Calculations on ordered W0.75Mo0.25S2 (space group Imm2) (+1% equibiaxial strain in (010)) with DFT (PBE) yield a hole mass (harmonic mean over directions) of 0.618 m_e.

With rev-vdW-DF2, we obtain for ordered MoSe0.5S1.5 (space group P3m1) a hole mass (harmonic mean over directions) of 0.855 m_e.

Calculations on titanium orthosilicate (TiSiO4) (space group P2) with AM05 (remark: doubtful) yield a hole mass (harmonic mean over directions) of 2.165 m_e.

With DFT (r2SCAN), we obtain for BaH2GeO4 (space group I-42d) (remark: doubtful) a hole mass (harmonic mean over directions) of 4.634 m_e.

Calculations on AlGa2N3 (space group P-3m1) (external pressure of 8 GPa) with PW91 (remark: doubtful) yield a hole mass (harmonic mean over directions) of 0.733 m_e.

With DFT (PBE), we obtain for ordered PbS0.25Se0.5Te0.25 (space group C2/m) (uniaxial strain ε = +2% along [010]) (remark: doubtful: the gap is so narrow that the bands may be inverted) a hole mass (harmonic mean over directions) of 0.119 m_e.

Calculations on Br3Cl3Rb2Te (space group R3m) with DFT (PBEsol) yield a hole mass (harmonic mean over directions) of 1.621 m_e.

Calculations on Ga2P3Tl (space group I-4m2) with DFT (PBE) yield a hole mass (harmonic mean over directions) of 0.074 m_e, a shear modulus (Hill average) of 39.53 GPa, a Young's modulus (Hill average) of 98.56 GPa, an elastic constant C11 of 125.2 GPa and an elastic constant C12 of 22.36 GPa.

With rev-vdW-DF2, we obtain for ordered Mg0.5Zn0.5Cl2 (space group P-4m2) (uniaxial strain ε = +1% along [110]) (remark: doubtful) a hole mass (harmonic mean over directions) of 1.689 m_e.

Calculations on Ge2SiN4 (space group Cc) (+3.6% shear strain between [100] and [010]) with DFT (PBEsol) (remark: doubtful) yield a hole mass (harmonic mean over directions) of 1.323 m_e.

Calculations on ordered Sn0.5Si0.5O2 (space group I41md) with DFT (LDA) yield a hole mass (harmonic mean over directions) of 1.431 m_e.

Calculations on a sheet of ZnSnBr6 with PW91 (remark: doubtful) yield a hole mass (harmonic mean over directions) of 0.902 m_e.

Calculations on Li4PbO4 (space group Cmcm) with DFT (PBEsol) yield a hole mass (harmonic mean over directions) of 1.705 m_e.

With DFT (PBEsol), we obtain for Na6OS5 (space group P3) (remark: doubtful) a hole mass (harmonic mean over directions) of 2.326 m_e.

Calculations on ordered Al0.25Ga0.75Te0.375Se0.375S0.25 (space group Pm) (external pressure of 4.5 GPa) with GLLB-SC yield a hole mass (harmonic mean over directions) of 0.305 m_e.

With DFT (LDA), we obtain for LaNbO4 (space group P-4m2) (on the lattice of YNbO4) a hole mass (harmonic mean over directions) of 1.248 m_e.

With vdW-DF, we obtain for ordered GeS0.25Se0.75 (space group P4/mmm) a hole mass (harmonic mean over directions) of 0.085 m_e.

Calculations on KO6Sn2Y (space group Amm2) (external pressure of 7.5 GPa) with GLLB-SC yield a hole mass (harmonic mean over directions) of 1.813 m_e.

With DFT (PBE), we obtain for Ca2O6SnTi (space group P4/mmm) a hole mass (harmonic mean over directions) of 1.213 m_e.

With DFT (PBEsol), we obtain for ordered Li2TiSi0.5Ge0.5O5 (space group P-4m2) a hole mass (harmonic mean over directions) of 1.512 m_e.

Calculations on ordered SnGe0.5Si1.5N4 (space group Pm) with DFT (PBE) (remark: doubtful) yield a hole mass (harmonic mean over directions) of 2.479 m_e.

With DFT (PBEsol), we obtain for ordered KSn0.5Ge0.5O2 (space group C2) a hole mass (harmonic mean over directions) of 4.763 m_e.

Calculations on ordered CeCd0.5Hg0.5O3 (space group R32) with DFT (PBEsol) (remark: doubtful) yield a hole mass (harmonic mean over directions) of 2.549 m_e.

Calculations on HfO8PbSi2 (space group Imm2) (external pressure of 5 GPa) with SCAN yield a hole mass (harmonic mean over directions) of 1.658 m_e.

Calculations on MgO6Zn5 (space group P3m1) with GLLB-SC yield a hole mass (harmonic mean over directions) of 0.912 m_e.

With LAK, we obtain for O6Si2Ti (space group C2) (uniaxial strain ε = -2% along [010]) a hole mass (harmonic mean over directions) of 2.742 m_e, an energy relative to the unstrained cell of 1.573 meV/atom and a uniaxial stress, positive in tension of -1.268 GPa.

With DFT (PBE), we obtain for a sheet of MoSe2 (-1.2% uniaxial strain in its plane, at right angles to a shortest lattice vector) a hole mass (harmonic mean over directions) of 0.648 m_e, an energy relative to the unstrained cell of 1.437 meV/atom and a uniaxial stress, positive in tension of -1.284 N/m.

With LDA+U, we obtain for CsLiMoSe4 (space group F-43m) (remark: doubtful) a hole mass (harmonic mean over directions) of 0.822 m_e.

With DFT (PBE), we obtain for ClGaS2Zn (space group P2/m) a hole mass (harmonic mean over directions) of 0.851 m_e.

Calculations on WSe3 (space group P4/ncc) with DFT (r2SCAN) yield a hole mass (harmonic mean over directions) of 0.815 m_e.

Calculations on GeHf2O8Zr (space group R3m) with DFT (r2SCAN) yield a hole mass (harmonic mean over directions) of 1.097 m_e.

Calculations on Cl12Cs4SnTi (space group P4/mmm) with GLLB-SC (remark: doubtful) yield a hole mass (harmonic mean over directions) of 2.433 m_e.